With r2SCAN, we obtain for RhAs (space group Pnma) a Rh 4d partial density of states at the Fermi level per eV per Rh atom of 0.56, an As 4s partial density of states at the Fermi level per eV per As atom of 0.075 and an As 4p partial density of states at the Fermi level per eV per As atom of 0.20.

With r2SCAN+rVV10, we obtain for PaAgCsSe4 (space group P21/m) an Ag 4d partial density of states at the Fermi level per eV per Ag atom of 0.022, a Pa 6d partial density of states at the Fermi level per eV per Pa atom of 0.035, a Pa 5f partial density of states at the Fermi level per eV per Pa atom of 0.44 and a Se 4p partial density of states at the Fermi level per eV per Se atom of 0.077.